First-principles data

Q: What does r²SCAN give for D019 Ir$_{3}$W?
A: The ρ(300 K) is 18 μΩ-cm.

Q: What does PBEsol give for Nb$_{5}$TaZr$_{2}$S$_{12}$ (#1)?
A: The calculated direct band gap is 0.269 eV.